HSE06 predicts that Be2CuBS4 in Pc has a net magnetic moment μ of 0.0 μB per atom. r²SCAN+rVV10, for the best-conducting or the mean polarisation gives half-Heusler BiCuMg an Epl of the lowest plasmon mode (best-conducting or average polarization) of 0.65 eV.